Task: estimate the PBE0-1/3 result for Sn3VHfS10 in P3m1, trigonal.
Answer: largest spin moment on one atom 1.201 μB

Task: estimate the PET-OMAD-S (machine-learned potential) result for Be2Si2P3Sb in C2, monoclinic (on the lattice of Be2Si2P3As).
Answer: shear modulus (Hill average) 58.83 GPa, Young's modulus (Hill average) 149.0 GPa, Poisson's ratio (Hill average) 0.266, longitudinal speed of sound in a polycrystal 7.239 km/s, transverse speed of sound in a polycrystal 4.086 km/s and elastic Debye temperature 526.1 K